{"compound": "WMo3S2Te6", "space_group": "Imm2", "system": "+1.5% biaxial strain in the (010) plane", "method": "r2SCAN+rVV10", "length of lattice vector a [Å]": 3.495, "b lattice parameter [Å]": 28.06, "c-axis length [Å]": 6.029, "density [g/cc]": 7.311, "average nearest-neighbor distance ⟨d_NN⟩ [Å]": 2.629, "min. Mo–1NN distance [Å]": 2.444}
{"compound": "dihafnium nitride (Hf2N)", "space_group": "I41/amd, no. 141", "system": "+0.8% strain applied along the [110] axis", "method": "r2SCAN", "length of lattice vector a [Å]": 4.455, "c-axis length [Å]": 9.354, "density [g/cc]": 13.27, "average nearest-neighbor distance ⟨d_NN⟩ [Å]": 2.207, "min. Hf–1NN distance [Å]": 2.207, "longest Hf bond length in the first coordination shell [Å]": 2.231}
{"compound": "CuAs2O6", "space_group": "P-1, no. 2", "system": "-0.8% strain applied along the [010] axis", "method": "HSE06+D3", "length of lattice vector a [Å]": 4.692, "b lattice parameter [Å]": 5.064, "c-axis length [Å]": 5.439, "density [g/cc]": 4.054, "average nearest-neighbor distance ⟨d_NN⟩ [Å]": 1.730, "min. Cu–1NN distance [Å]": 1.890}
{"compound": "monoclinic benzene (C6H6)", "space_group": "P21/c, no. 14", "system": "at 1 gigapascals", "method": "HSE06+D3", "length of lattice vector a [Å]": 5.472, "b lattice parameter [Å]": 5.418, "c-axis length [Å]": 7.563, "density [g/cc]": 1.234, "average nearest-neighbor distance ⟨d_NN⟩ [Å]": 1.082, "min. H–1NN distance [Å]": 1.082}
{"compound": "Co4RuNb", "space_group": "F-43m, no. 216", "system": "(111)-plane biaxial strain: +0.75%", "method": "PBEsol", "length of lattice vector a [Å]": 6.600, "density [g/cc]": 9.928, "average nearest-neighbor distance ⟨d_NN⟩ [Å]": 2.450, "min. Co–1NN distance [Å]": 2.315, "longest Co bond length in the first coordination shell [Å]": 2.356, "relative change in the (111) interplanar spacing [%]": -0.625}
{"compound": "Sn4Fe3", "space_group": "C2/m, no. 12", "system": "at 4.5 gigapascals", "method": "PBEsol", "length of lattice vector a [Å]": 12.04, "b lattice parameter [Å]": 4.065, "c-axis length [Å]": 5.190, "density [g/cc]": 8.854, "average nearest-neighbor distance ⟨d_NN⟩ [Å]": 2.543, "min. Fe–1NN distance [Å]": 2.527}
{"compound": "NiCo2", "space_group": "C2/m, no. 12", "method": "r2SCAN", "length of lattice vector a [Å]": 7.836, "b lattice parameter [Å]": 3.522, "c-axis length [Å]": 4.920, "density [g/cc]": 9.175, "average nearest-neighbor distance ⟨d_NN⟩ [Å]": 2.452, "∠(a, c) of the conventional cell [degrees]": 109.7}
{"compound": "NiPdTi2Si4", "space_group": "Pm, no. 6", "system": "-2.4% strain applied along the [010] axis", "method": "r2SCAN", "length of lattice vector a [Å]": 4.996, "b lattice parameter [Å]": 3.737, "c-axis length [Å]": 5.875, "density [g/cc]": 5.668, "average nearest-neighbor distance ⟨d_NN⟩ [Å]": 2.439, "min. Si–1NN distance [Å]": 2.365}
{"compound": "Ga5N2P3", "space_group": "R3m, no. 160", "method": "r2SCAN", "length of lattice vector a [Å]": 3.602, "c-axis length [Å]": 44.20, "density [g/cc]": 4.711, "average nearest-neighbor distance ⟨d_NN⟩ [Å]": 2.130}
{"compound": "Mn3ZrHfGe4", "space_group": "Fmm2, no. 42", "method": "PBEsol", "length of lattice vector a [Å]": 5.077, "b lattice parameter [Å]": 8.814, "c-axis length [Å]": 11.99, "density [g/cc]": 8.979, "average nearest-neighbor distance ⟨d_NN⟩ [Å]": 2.522}
{"compound": "NiV4Ba5O15", "space_group": "Cmmm, no. 65", "method": "PBE+U", "length of lattice vector a [Å]": 5.671, "b lattice parameter [Å]": 28.23, "c-axis length [Å]": 4.024}
{"compound": "ordered Hg0.75Zn0.25Te", "space_group": "Amm2, no. 38", "method": "PBEsol", "length of lattice vector a [Å]": 4.525, "b lattice parameter [Å]": 9.074, "c-axis length [Å]": 12.81, "density [g/cc]": 7.433, "average nearest-neighbor distance ⟨d_NN⟩ [Å]": 2.732}
{"compound": "ordered Ga0.75Al0.25N", "space_group": "Cm, no. 8", "method": "r2SCAN", "length of lattice vector a [Å]": 11.66, "b lattice parameter [Å]": 3.167, "c-axis length [Å]": 5.483, "density [g/cc]": 5.429, "average nearest-neighbor distance ⟨d_NN⟩ [Å]": 1.919, "∠(a, c) of the conventional cell [degrees]": 118.0}
{"compound": "Nb4Ti", "space_group": "C2/m, no. 12", "method": "r2SCAN", "length of lattice vector a [Å]": 13.84, "b lattice parameter [Å]": 4.618, "c-axis length [Å]": 2.820, "density [g/cc]": 7.820, "average nearest-neighbor distance ⟨d_NN⟩ [Å]": 2.811, "∠(a, c) of the conventional cell [degrees]": 98.71}
{"compound": "Ga4BP5", "space_group": "R3m, no. 160", "method": "r2SCAN", "length of lattice vector a [Å]": 3.737, "c-axis length [Å]": 46.00, "density [g/cc]": 3.980, "average nearest-neighbor distance ⟨d_NN⟩ [Å]": 2.238}
{"compound": "NbCrCN", "space_group": "P4/mmm, no. 123", "method": "PBEsol", "length of lattice vector a [Å]": 3.075, "c-axis length [Å]": 4.190, "density [g/cc]": 7.162, "average nearest-neighbor distance ⟨d_NN⟩ [Å]": 2.095, "min. C–1NN distance [Å]": 2.095, "longest C bond length in the first coordination shell [Å]": 2.175}